## B₂PN (space group P4̄m2, tetragonal)
revPBE results
remark: doubtful: it includes the strain energy of another functional's geometry
mixing energy relative to BN and BP in the F4̄3m structure: 527.7 meV per atom

## B₄PN₃ (space group P4̄3m, cubic)
PBEsol results
remark: doubtful: it includes the strain energy of another functional's geometry
mixing energy relative to BN and BP in the F4̄3m structure: 485.1 meV per atom